[DD-r2SCAN] 2H-MoS₂ (space group P6₃/mmc), Cl_{S} defect, overall spin moment 0 μB when the defect charge is +1, 1 μB when it is 0 (remark: such values missed their lab check): emission width at 0 K (electron capture at charge +1) = 0.10 eV, emission width at 0 K (hole capture at charge 0) = 0.21 eV